First-principles data

compound; symmetry; case; method; minimum optical phonon frequency ω_min at the Γ point (imaginary modes negative) [cm-1]
MgAgSe₂O₆; #12; uniaxial strain ∥ [100]: +1.2%; SevenNet-l3i5 (machine-learned potential); 77.34
Cs₂PbF₂Cl₂; #139; -; SevenNet-l3i5 (machine-learned potential); 34.11
ordered Mg₀.₅Hg₀.₅Se₀.₇₅Te₀.₂₅; #160; at the lattice parameters of Cd₂Hg₂Se₃Te; PET-OMAD-S (machine-learned potential); 19.02
PbSi7C2Ge6; Imm2; -; MACE-MPA-0 (machine-learned potential); 36.14